DFT results

compound; space group; case; functional; remark; DOS within ~0.4 eV of E_F [states/eV per atom]
ordered NiSn₁.₂₅Ge₀.₇₅; P4̄3m; under uniaxial strain of +0.8% in the [001] direction; r²SCAN+SOC; doubtful; 0.342